* Rb6Cu4Pd5S12 (rubidium copper palladium sulfide) (C2/m): r2SCAN+rVV10 largest atomic moment 0.36 μB, magnetisation 0.00 T, lead of parallel spins over the best other order -14 meV per magnetic atom
* (110) orthorhombic magnesium silicon nitride surface (Pna2_1): r2SCAN surface energy 2.1 J/m²
* (01-12) Cs7Sn7SbSe12 surface (R3): r2SCAN+rVV10 surface energy 0.2 J/m²
* GeTeSe (Pbcn): r2SCAN+rVV10 density 5.03 g/cm³, energy above competing phases 17 meV/atom, cohesive energy 3.25 eV/atom [lab value: GeTeSe (β): density = 5.2 g/cm³ (phase obtained by shock compression)]